Simulation summary

Compound, Symmetry, System, Theory, Remark, Result
α-alumina, R3̄c, "substitutional carbon on the oxygen site adjacent to substitutional nitrogen on the oxygen site, charge +1, spin 1, about C1 symmetry, nucleus: Al with 5 O at 1.84 to 2.00 Å and 1 C at 2.14 Å, 2.14 Å from the atom with the most spin", r2SCAN on HSE06 geometries, "the ground state is unsure; the sign means little, as η is near 1", quadrupole coupling eQVzz/h of ²⁷Al 2.75 MHz
wurtzite AlN, P63mc, "vacancy of Al next to a vacancy of N, charge -1, spin 1/2, about Cs symmetry, nucleus: Al with 3 N at 1.82 to 1.84 Å, 3.37 Å from the atom with the most spin", r2SCAN on HSE06 geometries, -, quadrupole coupling eQVzz/h of ²⁷Al 24.4 MHz; net spin on the atom (in its Voronoi cell) 0.172 electrons